{"compound": "Ru(PF3) adsorbed on Ru(0001) precovered with 5.9 P per nm²", "system": "1.02 nm² cell", "method": "rev-vdW-DF2", "remark": "the surface itself rearranges", "Bader net charge Q_ads [e]": 0.11, "ΔΦ (after minus before adsorption) [eV]": -0.01, "wavenumber of the stiffest harmonic adsorbate mode [1/cm]": 837}
{"compound": "NbBr2 on Si-terminated NbSi2(10-12)", "method": "rev-vdW-DF2", "remark": "the surface itself rearranges", "Bader net charge Q_ads [e]": -0.22, "ΔΦ upon adsorption (1 adsorbate per 1.53 nm²) [eV]": -0.17, "wavenumber of the stiffest harmonic adsorbate mode [1/cm]": 230}
{"compound": "NH adsorbed on Si-terminated tetragonal MoSi2(112) precovered with 9.7 N per nm²", "system": "1.24 nm² cell", "method": "rev-vdW-DF2", "remark": "the surface itself rearranges; the layer has a lower arrangement that the search missed; may include a further rebuilding of the surface", "Bader net charge Q_ads [e]": -1.48, "ΔΦ (after minus before adsorption) [eV]": -0.20, "wavenumber of the stiffest harmonic adsorbate mode [1/cm]": 3522}
{"compound": "CO/Cu2O(111), clean surface", "system": "undissociated, 0.81 molecules/nm²", "method": "r²SCAN+rVV10", "remark": "distant slab atoms move, so it may depend on the cell's size; the surface is metastable, as it has a lower form", "sum of the net atomic Bader charges over the adsorbate [e]": -0.09, "shift in the local vacuum level above the surface upon adsorption [eV]": -0.16}